Calculated properties

monoclinic O2Zr (P21/c), substitutional Hf on the Zr site neighboring substitutional Al on the Zr site, charge 0, spin 1/2, about C1 symmetry, nucleus: Zr with 7 O at 2.03 to 2.33 Å, 2.33 Å from the atom with the most spin; r2SCAN on HSE06 geometries (remark: a lower, rearranged state exists; the isotropic part is numerically unsure by about 3 MHz; the isotropic part lacks core polarization; in a test radical the isotropic part was over 25% off the all-electron value); isotropic hyperfine parameter a for zirconium-91: 8.79 MHz
2H-WSe2:Zr (P63/mmc, [Zr] = 6.7×10²⁰ cm⁻³, 4.17% of W sites), layered bulk crystal, periodic neutral dopants, pristine r2SCAN+rVV10 cell, no SOC; HSE06 on r2SCAN+rVV10 geometries (remark: not checked against measurements; its carriers are neither clearly free nor bound); energy of the conduction valley at 0.25 of the way from K to H relative to the band edge in the undoped host: 0.256 eV; change on doping of the conduction-band valley energy at 0.25 from K to H relative to E_C: 0.023 eV; energy depth of the K valence valley under the valence band edge, undoped host: 0.190 eV
4H-SiC(11-20) with 11.2 HCl nm⁻² adsorbed on the initially clean surface, removal of one surface atom as SiCl4(g), simulation cell with a 1.07 nm² cross-section parallel to the surface; rev-vdW-DF2//r2SCAN+rVV10 (remark: not checked against measurements; a rebuilt layer, which a real surface needn't reach; an upper bound); lowest-energy removal cost among the sites examined, any ligands taken off the surface: 2.18 eV
aqueous [Ni(NH3)5(H2O)]³⁺ ion, octahedrally coordinated, doublet spin state; B3LYP-D4/C-PCM with no outer waters; shortest Ni–N(ammine) bond length: 1.944 angstrom; longest bond from Ni to an ammonia ligand: 2.120 angstrom; Ni–O(water) bond distance: 2.223 angstrom
perovskite cell of 8 BaTiO3 units with co-substitution of 1 Ba by Sr and 1 Ti by Zr, unstressed R3m structure, one quasi-random configuration, a ≤ b ≤ c in pseudocubic notation; PBEsol on r2SCAN+rVV10 geometries (remark: not checked against measurements); avg. O Born effective charge (BEC, aa component): -2.97 e; average Born dynamical charge of O along b: -2.97 e; avg. O Born effective charge (BEC, cc component): -2.97 e
rock-salt MgO, substitutional Au on the Mg site, net magnetization 0 μB (q = +3), 1 μB (q = +2); DD-r2SCAN; (+3/+2) triple donor level above the valence band: 1.61 eV; (+3/+2) triple donor level below the conduction band: 7.01 eV
zinc at the Σ13 (510) symmetric tilt boundary about the [001] axis in fcc copper, on Cu sites, solute coverage 3.07 atoms/nm²; r²SCAN; smallest distance between an zinc atom and any copper atom: 2.58 angstrom; Q_Bader of solute Zn: 0.33 e; grain boundary expansion relative to the clean boundary, measured along the boundary normal: 0.04 angstrom
dissociation of adsorbed CH2NH2 into adsorbed CH2 and NH2 on the Al-terminated (110) surface of D0₂₃ ZrAl3; rev-vdW-DF2; C-N bond length in the transition state (breaking bond): 2.50 angstrom; modulus of the imaginary harmonic frequency of the transition structure on a rigid slab: 296 cm-1; q_Bader(ads) at the TS: -1.38 e; zero-point energy contribution to the forward activation barrier: -0.19 eV
clean wurtzite ZnO(10-10), surface Zn atom (bonded to 3 O, and to C of the adsorbate; level with the adsorbate-free surface's top heavy atom) beside the adsorbed product of the step AlMe3 → AlMe2* + Me*, coverage 0.75 × 10¹⁴ cm⁻²; PBEsol ΔSCF on r2SCAN+rVV10 geometries (remark: its lab check passed, but had no case like this; its calibration, in a metal, may not carry over; the product may have lower forms); Zn 2p3/2 binding energy (referenced to the vacuum level of the adsorbate-free surface, calibrated to one measured line): 1026.86 eV
the reaction N2H4* → NH2NH* + H* on Mo(110) precovered with 1.1 C6H6 per nm², 1.75 nm² cell; harmonic transition-state theory on RPBE//rev-vdW-DF2; base-10 logarithm of the forward reaction rate constant in s⁻¹ at 200 °C: 8.4; base-10 logarithm of the forward reaction rate constant in s⁻¹ at 300 °C: 9.2; base-10 logarithm of the forward reaction rate constant in s⁻¹ at 400 °C: 9.7; lg(k_rev/s⁻¹) at 300 °C, site-normalised, unit coverages: -2.6
N_3≡Ge configuration, Ge substituting for the dangling-bond Ga, near the interface of Si3N4 on the polar GaN faces, distance from interface 1 0.6 Å, within GaN, (0001) Ga-face in contact with Si3N4; HSE (remark: one site in one model; this method missed its lab check); ε(+2/+1) − E_VBM, GaN: 1.11 eV; ε(+1/0) − E_VBM, GaN: 1.50 eV
HfO2 (Pca21), Ti on Hf's site, charge -2, spin 1, about C1 symmetry, nucleus: Ti with 7 O at 2.15 to 2.40 Å, part of the defect and with the most spin; PBEsol on HSE06 geometries (remark: transition-metal guests' couplings missed their lab check; the electron may be partly the host's own; the orbital term is left out, and may be large); ⁴⁷Ti anisotropic hyperfine coupling b (A∥ = a + 2b): -1.89 MHz
decomposition of Si3H8* to SiH3SiH2SiH2* + H* on Ru/Si-terminated RuSi(110) in the CsCl structure type, preloaded with 7.2 Cl/nm², 0.97 nm² of surface per periodic cell; harmonic transition-state theory on optB88-vdW//rev-vdW-DF2 (remark: the same calculation in rev-vdW-DF2 missed its lab check on clean surfaces' barriers; the surface itself rearranges; the layer rearranges into a higher form than its reference, and a lower one may exist; the barrier may be too high, as the path starts above the reactants' lowest state; the saddle has no imaginary mode on a rigid slab; the saddle is mainly another motion than the bond's breaking); lg(k_rev/s⁻¹) at 300 °C, site-normalised, unit coverages: 12.9
alpha-GaN, interstitial N neighboring substitutional Al on the Ga site, charge +1, Cs symmetry, local vibrational mode: the 4th highest of 6, shared by the defect's Al and N, in a phonon gap; r²SCAN (remark: its lab check passed, but had no case like this); harmonic ¹⁴N → ¹⁵N isotope shift for the defect N atom: -4.8 cm-1; ¹⁴N → ¹⁵N isotope shift of the harmonic frequency for an N atom 1.27 Å from the defect N atom: -3.9 cm-1
pre-reaction complex of the gas-phase ligand exchange MoHCl3 + AlH3 → MoH2Cl2 + AlH2Cl, multiplicity = 3; PBE0-D3(BJ)//ωB97X-D3(BJ) (remark: not checked against measurements); relative enthalpy ΔH at 298 K (isolated reactants taken as zero): -101.9 kJ mol⁻¹
gaseous AlH2Br, name: bromodihydridoaluminium; binary-encounter-Bethe (BEB) theory on G0W0 levels//ωB97X-D3(BJ) (remark: not checked against measurements); electron-impact ionization rate constant (Maxwellian EEDF, T_e = 2 eV): 2.3e-16 m³/s; electron-impact ionization rate constant (Maxwellian EEDF, T_e = 3 eV): 2.1e-15 m³/s; electron-impact ionization rate constant (Maxwellian EEDF, T_e = 5 eV): 1.4e-14 m³/s; electron-impact ionization rate constant (Maxwellian EEDF, T_e = 10 eV): 6.8e-14 m³/s
gas-phase dissociation Nb(O)H(OiPr)2⁺ (rearranged) → NbO(OiPr)2 + H⁺; ωB97M-V//ωB97X-D3(BJ) (remark: not checked against measurements); E_diss at 0 K: 9.60 eV
bare rutile SnO2(110), ordered monolayer of the phosphonic acid C12H11O3P (R-PO(OH)2 → RPO3H* + H*, R = biphenyl-4-yl, H* on a surface anion), 2.33 molecules per nm², 1 per cell; optB88-vdW on rev-vdW-DF2 geometries (remark: not checked against measurements; sensitive to the slab's thickness; protons moved, so the layer isn't quite the equation's product); ΔE_rxn per molecule (vs uncoated surface + gas, negative if favourable): -4.55 eV
B-Nb2O5 (C2/c), substitutional Ce on the Nb site, Δμ_i = 0 for all elements, relative to the elemental phases; rev-vdW-DF2 with HSE06 band edges (remark: not checked against measurements); defect formation energy at mid-gap: 0.26 eV; stable charge state q at midgap E_F: -1 e
alpha-cristobalite SiO2 (101) surface carrying 4.9 × 10¹⁴ single silanols/cm², band of the symmetric Si-N stretch of N bonded to two C and Si (mixed with the symmetric N-C stretch of CH3 bonded to N; one mode per cell) at the reacting site after the step O-SiMe3* + SiH(NMe2)3 → O-SiH(NMe2)2* + SiMe3(NMe2) (earlier: SiMe3(NMe2) binds at O-H and loses NMe2 as HNMe2), cell covering 1.6 square nanometres; r2SCAN+rVV10 (remark: the product may have lower forms); average bond length for the stretching mode: 1.732 angstrom; Cartesian force constant of the bonded pair projected onto the bond axis: 19.6 eV/Å²; contrib. of named motion to band: 47 %
the reaction Co(CO)3(NO)* → Co(CO)3* + NO* on Co/Si-terminated CoSi(100) precovered with 3.4 CO per nm², 1.17 nm² cell; harmonic transition-state theory on rev-vdW-DF2 (remark: this method missed its lab check on clean surfaces' barriers; the barrier may be too high, as the path starts above the reactants' lowest state; may be too fast, as any rise to the separated fragments isn't counted); log10 γ (reaction probability per gas-phase collision with the surface, no blocking by the layer, 300 °C): 0.0
uncoated NiAl(110) substrate, ordered monolayer of the sulfonic acid C4H10O3S (R-SO3H → RSO3* + ½ H2, R = butyl); rev-vdW-DF2 (remark: this kind of calculation missed its lab check); grafting density σ with the lower energy per molecule (tested at 3.46 and 4.33): 3.46 molecules/nm²
gaseous Ni(CH3CH(CH3)O)(tmeda)Cl, tmeda: tetramethylethylenediamine; ωB97M-V//ωB97X-D3(BJ); 2S + 1 of the lowest-energy spin state: 3
alpha-quartz GeO2 (P3121), F on O's site next to F on O's site, charge -1, spin 1/2, about C1 symmetry, nucleus: O with 2 Ge at 1.72 to 1.82 Å, 1.82 Å from the atom with the most spin, the lower in isotropic coupling's size of 2 such; HSE (remark: this charge is never the stable one); local p-channel spin population (PAW-sphere projection): 0.040 electrons
the reaction Ta(CH3)(NH)Cl* → Ta(CH3)Cl* + NH* on N-terminated ε-TaN(10-11); rev-vdW-DF2 (remark: the saddle has no imaginary mode on a rigid slab); Ta-N bond length in the transition state (breaking bond): 3.21 angstrom; q_Bader(ads) at the TS: -0.52 e; zero-point energy contribution to the forward activation barrier: 0.01 eV
the gas-phase dissociative ionization e⁻ + YCl2(SMe) → YCl2 + SMe⁺ (rearranged) + 2 e⁻; B2GP-PLYP-D3(BJ)//ωB97X-D3(BJ) (remark: not checked against measurements); thermochemical threshold at 0 K: 11.63 eV
CH2CC(a) → CH2(a) + C2(a), Ti5Si3(0001), Si/Ti termination; harmonic transition-state theory on r2SCAN+rVV10//rev-vdW-DF2 (remark: the same calculation in rev-vdW-DF2 missed its lab check on barriers; run without spin, with rev-vdW-DF2's change with spin added; the program warned about an electronic state; an adsorbed atom has sunk below the surface); lg(k_rev/s⁻¹) at 300 °C, site-normalised, unit coverages: -13.3
trisilylamine adsorbed on Ge(100)-(2×1), with one OH and one H on each dimer, and every OH on the same side of the row, coverage 0.78 per nm², intact; ωB97M-V//r2SCAN+rVV10 (remark: not checked against measurements; at best metastable, as a reacted form is lower in r2SCAN+rVV10); energy of adsorption, negative when adsorption is favorable: -0.73 eV
Si-N bond-breaking reaction in wet etching of silicon nitride by aqueous H3PO4 plus H3O⁺ (cluster model Si(NH2)2F-N(SiH3)2), reactants plus 3 explicit H2O, preformed etchant complex conc. 1 M, associative mechanism; LC-ωPBE-D3(BJ)/SMD//B3LYP-D4 (remark: this method missed its lab check); Gibbs free energy of the reactant complex relative to the separated reactants at 25 °C: -8.8 kJ mol⁻¹; Gibbs free energy of the first intermediate (adduct) relative to the separated reactants at 25 °C: -35.7 kJ mol⁻¹; TS2 free energy referenced to the free reactants (H-transfer step, T = 25 °C): -38.1 kJ mol⁻¹; Gibbs free energy of the second intermediate (adduct) relative to the separated reactants at 25 °C: -71.1 kJ mol⁻¹; Gibbs free energy of the third intermediate (adduct) relative to the separated reactants at 25 °C: -97.0 kJ mol⁻¹; ΔG of adduct intermediate IM4 with respect to the separate reactants at 25 °C: -94.1 kJ mol⁻¹
amorphous GaZnO_x (Ga/Zn = 5/1), Ga atom (with a share of the trapped electrons; neighbours O at 1.95, 1.97, 2.09 and 2.24 Å; nearest metal Zn at 2.34 Å; 3.68 Å from the defect) at interstitial H (charge -1; as a hydroxyl; nearest metals Zn at 2.5 Å, Ga at 2.5 Å, Zn at 2.6 Å, Ga at 2.8 Å and Ga at 3.0 Å); r²SCAN (remark: a learned potential made the glass; metals trap two of the electrons); Δn_s in the atomic sphere relative to the same atom without the defect: 0.14
hexagonal La2O3 (P-3m1), Mn on La's site, charge 0, spin 2, about C1 symmetry; HSE; net unpaired spin on all lanthanum atoms combined: 0.02 electrons; net unpaired spin on all manganese atoms combined: 3.83 electrons; net unpaired spin on all oxygen atoms combined: 0.15 electrons
Al8SbAs7 (F-43m), Mo on Al's site, an ordered alloy, on the 16e site with 3 As + 1 Sb neighbours at a mean 2.49 Å, in the growth that favours it most, with chemical potentials relative to the elements of -0.16 eV for Mo and -0.54 eV for Al; r2SCAN with HSE06 band edges (remark: not checked against measurements); E_form at the VBM (q = +3): 2.34 eV; E_form at the VBM (q = +1): 1.62 eV; E_form at the VBM (q = 0): 2.75 eV; E_form at the VBM (q = -1): 4.72 eV; E_form at the VBM (q = -2): 6.52 eV; defect formation energy at mid-gap: 2.45 eV